r2SCAN+rVV10 run on Fe2RbS3 (Cmcm, no. 63) finished: largest atomic magnetic moment = 3.06 μ_B, magnetization = 0.00 T, energy advantage of parallel spin alignment over the best alternative arrangement = -528 meV per magnetic atom
r2SCAN run on Co3Mg3Sc2 (P-3m1, no. 164) finished: crystallographic density Dx = 4.06 g/cm3, energy relative to competing phases = 50 meV/atom, cohesive energy Ec = 3.55 eV/atom, electronic DOS g(EF) = 0.67 per eV per atom
r2SCAN+U run on IrNi2O5 (C2/c, no. 15) finished: formation energy = -1.02 eV/atom
r2SCAN run on CoFeMn2 (P4/nmm, no. 129) finished: total magnetic moment per atom = 0.00 Bohr magnetons per atom
r2SCAN run on GaGeMn4(100) surface (P4/nmm, no. 129) finished: specific surface energy = 1.40 J/m2
r2SCAN+U run on Cu5MnO13Sc6 (P-6m2, no. 187) finished: shear modulus of elasticity = 46 GPa, E = 127 GPa
r2SCAN run on Co15La2Ni2 (R-3m, no. 166) finished: total magnetic moment per atom = 1.37 Bohr magnetons per atom
HSE06 run on FNb2O7SbSn (P2_1, no. 4) finished: formation energy = -2.27 eV/atom
r2SCAN run on Ca2MnAlSi2 (P-3m1) finished: volume per atom = 22.2 Å³/atom
r2SCAN+rVV10 run on OsRhS5Y (C2/m, no. 12) finished: crystallographic density Dx = 6.48 g/cm3, energy relative to competing phases = 162 meV/atom, cohesive energy Ec = 5.27 eV/atom
r2SCAN run on AlCe2Co3 (R-3m, no. 166) finished: shear modulus of elasticity = 28 GPa, E = 78 GPa
r2SCAN+rVV10 run on TaOI2Br (C2/m) finished: shear modulus of elasticity = 17 GPa, E = 42 GPa
r2SCAN run on BH4Li (P4_2/n, no. 86) finished: shear modulus of elasticity = 7 GPa, E = 19 GPa
r2SCAN+rVV10 run on AgBi3Sn2 (P3m1, no. 156) finished: formation energy = 0.06 eV/atom
r2SCAN run on Mn3Te4Ti (P-43m, no. 215) (remark: the magnetic order is undecided) finished: largest atomic magnetic moment = 4.38 μ_B, magnetization = 0.14 T, energy advantage of parallel spin alignment over the best alternative arrangement = -45 meV per magnetic atom
r2SCAN run on KBe4P3 (P-43m), (110) surface finished: specific surface energy = 0.53 J/m2